## ZnInGaO<sub>4</sub> (indium gallium zinc oxide) (space group R3m)
r2SCAN+rVV10 results
enthalpy of formation: -1.93 eV/atom

## magnesium cadmium zinc selenide MgCd<sub>2</sub>ZnSe<sub>4</sub> (space group I-42m), temperature: 600, bands: hse06, carriers: electrons, doping: 19
perturbation theory (r2SCAN) results
clamped-ion permittivity ε<sub>∞</sub> used for AMSET transport calculations: 5.8